DFT results

Sn, (110) film, about 8 Å thick, with Ge for the outermost Sn; DFT (r2SCAN); work function φ 4.1 eV
RhNi₃(0001) surface (space group P6₃/mmc), t_film = 4.1 Å; PBEsol+SOC; calculated E_g 0.0 eV
Ba₂Pd₃Ga₄Sn (space group C222), lanthanum at the barium position, sublattice concentration 1/6; DFT-PBEsol; density of electronic states g(E) within roughly 0.4 eV on either side of the Fermi level 0.545 states/eV per atom
Fe₄Pt₃Pd₂(001) surface (space group C2/m), t_film = 7.7 Å; r2SCAN+SOC; calculated E_g 0.0 eV
SrScCuTe₃(110) surface (space group Cmcm), t_film = 8.0 Å; WC (remark: doubtful: it includes the strain energy of another functional's geometry); surface energy 0.6 J/m2
Pb₂GeBr₆ (space group P-31m), 2D sheet, 4 monolayers; HSE03; EA 3.8 eV
Sc₂Cu₂Bi(101) surface (space group P4/mbm), t_film = 10.0 Å; vdW-DF3-opt2 (remark: doubtful: it includes the strain energy of another functional's geometry); surface energy 1.4 J/m2
BaPdIn (space group C2/m), (001) surface, 5.7 Å film; HISS (remark: doubtful); density of electronic states g(E) within roughly 0.2 eV on either side of the Fermi level 0.578 states/eV per atom
ordered Hf₀.₅Zr₂Ti₀.₅Si₂ (space group P4/m), neutral boron interstitial, relative to the pure elements, supercell of 30 atoms; DFT (r2SCAN); formation energy E_f -0.8 eV
SiO₂ (space group Ibam), bismuth at the silicon position (site 1 of 2), sublattice concentration 1/12; hybrid DFT (HSE06); length of lattice vector a 5.079 Å; unit-cell parameter b 11.08 Å; unit-cell parameter c 8.995 Å; mean distance between the dopant and its 4 nearest neighbours 2.077 Å; ΔV_atom/V_atom 3.344 %
Ti₃ZnO (space group Cmcm), neutral titanium vacancy (site 2 of 2), relative to the pure elements, supercell of 30 atoms; PET-OMat-S (machine-learned potential); formation energy E_f 2.0 eV
NiAu₂Sb₆(11-20) surface (space group P-31m), t_film = 13.6 Å; hybrid DFT (HSE06); density of electronic states g(E) within roughly 0.2 eV on either side of the Fermi level 0.389 states/eV per atom
Cs3H2F (space group I4/mmm), (100) surface, 8.7 Å film; hybrid DFT (HSE06); surface energy 0.2 J/m2
Mg₂Pt₅P₂ (space group P4/mmm); DFT (r2SCAN); V/N 15 Å^3/atom
ScNbC₂ (space group P6₃/mmc), lanthanum at the scandium position, sublattice concentration 1/8; DFT-PBEsol; substitution energy 3.0 eV
ordered In₀.₅Ga₀.₅As₀.₅P₀.₅ (space group P1); BEEF-vdW; V/N 27 Å^3/atom
Co4Zn (space group I4/m), (110) surface, 11.8 Å film; EV93; work function φ 3.8 eV
ZrNb₂C₃ (space group Immm), neutral zirconium vacancy, relative to the pure elements, supercell of 30 atoms; SCAN+rVV10 (remark: doubtful: it includes the strain energy of another functional's geometry); formation energy E_f 6.2 eV
TlGeSbBr₆ (space group P312); r2SCANh; calculated widest band gap in the vicinity of the Fermi level 2.696 eV; calculated energy gap between occupied and unoccupied states 2.696 eV
WRh5 (space group Amm2); DFT (r2SCAN); density of electronic states g(E) within roughly 0.2 eV on either side of the Fermi level 0.968 states/eV per atom
Hf₃Ta₂NbC₆ (space group P-3m1); AM05; density of electronic states g(E) within roughly 0.4 eV on either side of the Fermi level 0.282 states/eV per atom
LiVTiSe₄(010) surface (space group Cm), t_film = 8.7 Å; DFT (LDA); density of electronic states g(E) within roughly 0.2 eV on either side of the Fermi level 0.560 states/eV per atom; near-E_F spin polarization 24.12 %; maximum local spin moment 1.456 μ_B
Bi2SbTe (space group R-3m), (11-20) surface, 13.8 Å film; DFT (r2SCAN); calculated E_g 0.0 eV
Sc₃RhPt₃ (space group R-3), gold at the rhodium position (14-fold site), sublattice concentration 1/4; hybrid DFT (HSE06); substitution energy 0.2 eV
SrMnNiGe₂(100) surface (space group I-4m2), t_film = 8.3 Å; hybrid DFT (HSE06); density of electronic states g(E) within roughly 0.2 eV on either side of the Fermi level 0.276 states/eV per atom; near-E_F spin polarization 47.55 %; maximum local spin moment 3.965 μ_B
TaCo₂Ni, (100) slab, around 9 angstroms thick, outermost cobalt swapped out for ruthenium; DFT (r2SCAN); magnetic moment per atom 0.5 μB/atom
ordered InP₀.₅As₀.₅ (space group Pmm2), neutral indium vacancy (site 2 of 5), relative to the pure elements, supercell of 32 atoms; hybrid DFT (HSE06) (remark: doubtful: it includes the strain energy of another functional's geometry); formation energy E_f 5.1 eV
CsFe₂SbP (space group Cmcm); PET-OMat-S (machine-learned potential); ΔE_f -0.2 eV atom⁻¹
Hf₂TiNbN₄ (space group I-4m2); DFT-PBEsol; ΔE_f -1.7 eV atom⁻¹
AgGaS₂(010) surface (space group Pmn2₁), t_film = 15.8 Å; DFT-PBEsol; density of electronic states g(E) within roughly 0.2 eV on either side of the Fermi level 0.040 states/eV per atom
rock-salt ZnO (space group Fm-3m), Ca substituting for Zn, 12.5% Ca; hybrid DFT (HSE06); length of lattice vector a 4.340 Å; mean distance between the dopant and its 6 nearest neighbours 2.243 Å; ΔV_atom/V_atom 4.651 %
RhPd2Cu5 (space group I4/mmm), (100) surface, 3.8 Å film; PET-MAD-S 1.6 (machine-learned potential); surface energy 1.8 J/m2